Computed values

MoW2O9 (space group Cmmm, #65) was studied in PET-MAD-S 1.6 (machine-learned potential), where its volume equals 15 Å³ per atom.